Computed values

a-InGaZnO4 (cooling rate 3 K/ps), O atom (bonded to 1 Ga and 3 Zn; 3.20 Å from the defect) at an O vacancy holding two H (charge +2; as one H on metal and a hydroxyl; the missing O was bonded to 2 In, 1 Ga and 1 Zn; nearest metals Ga at 1.9 Å, Zn at 2.1 Å, In at 2.3 Å, In at 2.5 Å and Zn at 3.3 Å) by HSE06 on r2SCAN geometries (remark: such values missed their lab check; a learned potential made the glass) → ¹⁷O quadrupolar coupling constant C_Q 2.91 MHz